DFT results

| formula | symmetry | theory | result |
|---|---|---|---|
| Au2Si3Bi | Pmma | DFT (r2SCAN) | volume 21.6 Å³ per atom |
| Mn2Co5Be | Amm2 | DFT (r2SCAN) | largest atomic moment 3.11 μB; magnetisation 1.90 T; size of the spin polarisation at Fermi level 44 %; lead of parallel spins over the best other order 104 meV per magnetic atom |